First-principles data

Crystal & Space group & Case & Method & Remark & Result \\
\hline
In3PAs2 & Imm2 & - & optB86b-vdW & - & formation energy -0.18 eV/atom \\
Ti$_2$Pt$_2$InSb & I$\bar{4}$2d, no. 122 & - & PET-OMat-S (machine-learned potential) & - & lowest optical phonon at the zone centre (negative if imaginary) 76.83 cm⁻¹; mean lattice thermal conductivity at 300 K 12.02 W/(m K); lattice thermal conductivity across the c axis at 300 K 12.56 W/(m K); lattice thermal conductivity along the c axis at 300 K 10.95 W/(m K); mean lattice thermal conductivity at 300 K with a single isotope of each element 12.17 W/(m K) \\
Ag$_2$TlGaO$_4$ & P$\bar{3}$m1, no. 164 & - & MACE-MPA-0 (machine-learned potential) & - & elastic constant C44 14.13 GPa; Poisson's ratio (Hill average) 0.373 \\
Mg3Hg2Se5 & I-4m2 & - & PBEsol+D3 & without LO-TO splitting & highest zone-center phonon frequency 323 cm-1 \\
NbVTa$_2$ & Fm$\bar{3}$m, no. 225 & at the lattice parameters of NbVMo$_2$ & hybrid DFT (HSE06) & - & calculated band gap 0.00 eV \\
V2Ru3Zn & P4/mmm & - & OFR2 & - & formation energy -0.32 eV/atom \\
HgRhNiIn & F-43m & - & DFT-PBEsol & - & formation energy -0.09 eV/atom \\
BaNiSn2 & R-3m & on the lattice of BaPdSn2 & hybrid DFT (HSE06) & - & calculated band gap 0.00 eV \\
Sc2Ni3Rh3B4 & Cmmm & - & DFT-PBEsol & - & formation energy -0.60 eV/atom \\
Ba$_2$SrSc & P4mm, no. 99 & - & PET-MAD-S 1.6 (machine-learned potential) & - & formation energy 0.26 eV/atom \\
Mo$_2$Ru$_3$Ni & P3m1, no. 156 & - & r²SCAN+rVV10 & - & formation energy 0.13 eV/atom \\
ordered AlAs$_{0.2}$Sb$_{0.8}$ & R3m, no. 160 & -1.6% (0001) biaxial strain & DFT-PBEsol & - & calculated smallest direct gap 0.449 eV \\
K$_2$Li$_4$AsSb & Pmm2, no. 25 & - & hybrid DFT (HSE06) & - & formation energy -0.66 eV/atom \\
ordered Cs$_{0.75}$Rb$_{1.25}$Se & Pm, no. 6 & - & PET-OMAD-S (machine-learned potential) & - & formation energy -1.05 eV/atom \\
W$_3$Ti & Fm$\bar{3}$m, no. 225 & - & hybrid DFT (HSE06) & doubtful & density of states within about 0.2 eV of the Fermi level 0.683 states/eV per atom \\
CsAuMnTe$_2$ & Cmme, no. 67 & at the lattice parameters of CsAuHgTe$_2$ & r²SCANh & - & calculated band gap 2.01 eV \\
YSO & Cmce, no. 64 & - & ωB97X & - & calculated smallest direct gap 8.113 eV \\
Cs$_2$SeF$_2$Cl$_4$ & I4/mmm, no. 139 & +1.5% uniaxial strain parallel to [110] & DD-RSH-CAM & - & calculated smallest direct gap 5.238 eV \\
Al5P2As2Sb & R3m & - & HSEsol & - & calculated smallest direct gap 1.472 eV \\
Hg4S2SeTe & I-42m & - & PET-MAD-S 1.6 (machine-learned potential) & - & formation energy -0.21 eV/atom \\
Cs4Na2Li2TeSe3 & Fmm2 & at 6 GPa & hybrid DFT (HSE06) & - & longest distance from Se to its first shell of neighbours 2.712 Å; change in volume -18.50 % \\
MoIr & Cmmm & - & DFT-PBEsol & - & density of states within about 0.2 eV of the Fermi level 0.824 states/eV per atom; mean Fermi velocity 4.017 10⁵ m/s; Drude plasma energy (mean over directions) 5.639 eV; resistivity times mean free path, ρλ (mean over directions) 8.054 10⁻¹⁶ Ω m² \\
TlInSeCl$_6$ & I$\bar{4}$, no. 82 & - & DFT-PBEsol & - & mean electronic relative permittivity 5.131; long-wavelength refractive index (mean over directions) 2.265 \\
Zr$_3$TiTa$_4$Si$_4$ & I4mm, no. 107 & - & DFT-PBEsol & - & density of states within about 0.4 eV of the Fermi level 0.455 states/eV per atom; highest zone-centre vibration of the computed cell 372.3 cm⁻¹; energy of mixing from ZrTaSi and TiTaSi in the P4/nmm structure 11.87 meV/atom \\
ordered Ca$_{0.25}$Sr$_{0.75}$S & P4/mmm, no. 123 & - & rSCAN & - & volume 26.5 Å³/atom \\
O & Cmcm & at 3 GPa & r²SCAN+D4 & - & volume 10.2 Å³/atom \\
TaNbRu3Co3 & P4mm & - & DFT-PBEsol & without LO-TO splitting & highest zone-center phonon frequency 242 cm-1 \\
MgSnP2 & I-42d & - & DFT (LDA) & - & volume 24.1 Å³/atom \\
CdInGaSe2Te2 & C2 & -1.2% uniaxial strain along [001] & DFT (r2SCAN) & - & longest distance from In to its first shell of neighbours 2.798 Å; mean transverse strain 0.417 % \\
SrAu$_2$ZnAl$_2$ & C2/m, no. 12 & - & PET-OMat-S (machine-learned potential) & - & highest zone-centre vibration of the computed cell 282.1 cm⁻¹ \\
ZrTe$_2$ & R$\bar{3}$m, no. 166 & 3 GPa & rVV10 & - & lowest optical phonon at the zone centre (negative if imaginary) 97.75 cm⁻¹ \\
Rb$_2$Li$_2$ZrTe$_4$ & C222, no. 21 & - & DFT-PBEsol & - & elastic Debye temperature 141.6 K \\